Computed values

Task: estimate the MACE-MPA-0 (machine-learned potential) result for Ag₃InZn₃ in P6₃/m, #176.
Answer: bulk modulus K 75 GPa

Task: estimate the r2SCAN+D3(BJ) result for AlNb₆W in Pm3̄, #200.
Answer: density of states within about 0.4 eV of the Fermi energy 0.777 states/eV per atom

Q: What does r2SCAN+SOC give for a (101̄0)-oriented surface of Au₅Ta in P6̄2m, #189 (12.8 Å thick film)?
A: The WF is 5.2 eV.

Task: estimate the optB88-vdW+U+SOC result for Fe substituting for Ni in HoNi4Au in F-43m (25% Fe).
Answer: density of states within about 0.4 eV of the Fermi energy 0.795 states/eV per atom, net spin magnetic moment per cell 7.457 Bohr magnetons, largest on-site spin moment 3.795 Bohr magnetons and maximum on-site orbital magnetic moment (absolute value) 2.494 Bohr magnetons